V2AlC MAX phase [P63/mmc] (-1% uniaxial strain along [11-20]) was studied in HSE06, where its volume equals 12 Å³/atom.
Within vdW-DF3-opt2, In2AlP3 [P-3m1] (-1% biaxial strain in the (0001) plane) is found to have a volume of 19 Å³/atom.
Within M06-SX, GeS2Sb2Te2 [R3m] is found to have a computed band gap of 0.2 eV.
Within HSE06, AlGaIn2P2Sb2 [Cm] (-0.8% biaxial strain in the (010) plane) is found to have a lowest optical phonon at the zone centre (negative if imaginary) of 45.36 cm⁻¹.
CsLiTe [P4/nmm] was studied in r2SCAN, where its hole mass (harmonic mean over directions) equals 0.801 m_e.
Within rev-vdW-DF2, Rb2PdAs2 [Cmcm] is found to have a formation energy of -0.5 eV/atom.
Within HSE06, α-Ga2O3 [R-3c] (+2% biaxial strain in the (10-10) plane) is found to have a computed smallest direct gap of 4.419 eV. As measured, unstrained Ga2O3 (corundum, R-3c) has a smallest direct gap of 5.32 eV.
YTaSb [P4/nmm] (on the lattice of YHfSb) was studied in r2SCAN, where its phonon-limited resistivity at 300 K equals 36 μΩ cm.